DFT results

1. hydroxylated (101) face of α-cristobalite SiO2 with 4.9 OH nm⁻² present as single silanols, band of the O-H stretch of OH bonded to Si (2 modes per cell) at the reacting site before the step O-H* + SiH2I2 → O-SiH2I* + HI, cell covering 1.6 square nanometres: DFT (PBEsol) (remark: not checked against measurements) IR band intensity per simulation cell (electric field along the surface normal) 3.4 km/mol
2. clean Si(111)-2×2 with adatoms, band of the Si-P stretch of PH2 bonded to Si (mixed with the motion of the slab's own bonds; one mode per cell) at the reacting site after the step PH3(g) → PH2* + H* (at an adatom and the nearest rest atom (bare Si and bare Si)), cell covering 1.5 square nanometres: r²SCAN+rVV10 (remark: not checked against measurements; this method's intensities are noisy on Si and Ge, and weak ones by twofold or more; the product may have lower forms) IR band intensity per simulation cell (electric field along the surface normal) 1.4 km/mol